Computed values

## Cd3TeSe2 (space group P3m1)
G0W0@r²SCAN (with r²SCAN's spin-orbit coupling added) results
computed least direct gap by G0W0 with spin-orbit coupling: 0.96 eV
computed excess of the least direct gap over the band gap by G0W0 with spin-orbit coupling: 0.00 eV

## Sc5GeSe5 (space group C2/m)
r²SCAN+rVV10 results
net moment: 0.0 μB/atom

## Sc2NS (space group P63/mmc)
DFT (r2SCAN) results
computed band gap: 0.0 eV

## In3AsS2 (space group Immm)
DFT (r2SCAN) results
energy of formation: -0.5 eV/atom